DFT results

FrTmHgSe₃ in Cmcm by r²SCAN+rVV10 shifted to the HSE06 gap (remark: 4f levels left out) -> calculated absorption onset relative to the band gap 0.11 eV, direct-transition absorption onset at α = 10 × 10⁴ cm⁻¹ 3.44 eV, linear absorption coefficient (direct transitions, 589 nm) 0.00 per μm, ideal solar conversion efficiency of a 0.5 micron thick PV cell without phonon-assisted absorption 15.1 %
Na4US5 in I4/m by r²SCAN shifted to the HSE06 gap -> calculated absorption onset relative to the band gap 0.11 eV, direct-transition absorption onset at α = 10 × 10⁴ cm⁻¹ 2.37 eV, linear absorption coefficient (direct transitions, 589 nm) 0.00 per μm, ideal solar conversion efficiency of a 0.5 micron thick PV cell without phonon-assisted absorption 17.6 %
HgGa₄P₄Se in R3m by r²SCAN shifted to the HSE06 gap -> calculated absorption onset relative to the band gap 0.13 eV, direct-transition absorption onset at α = 10 × 10⁴ cm⁻¹ 2.62 eV, linear absorption coefficient (direct transitions, 589 nm) 2.1 per μm, ideal solar conversion efficiency of a 0.5 micron thick PV cell without phonon-assisted absorption 24.7 %
Bi₂Cu₂HfO₄S₂ in I4/mmm by r²SCAN shifted to the HSE06 gap + spin-orbit coupling -> calculated absorption onset relative to the band gap 0.43 eV, direct-transition absorption onset at α = 10 × 10⁴ cm⁻¹ 2.15 eV, linear absorption coefficient (direct transitions, 589 nm) 7.4 per μm, ideal solar conversion efficiency of a 0.5 micron thick PV cell without phonon-assisted absorption 20.6 %